Simulation summary

According to MACE-MPA-0 (machine-learned potential), Hf2ZrNbO8 (space group R3m) has a bulk modulus of 259 GPa.
According to revTPSS, V2O5 (space group Cmmm) has a density of states within about 0.2 eV of the Fermi level of 0.165 states/eV per atom.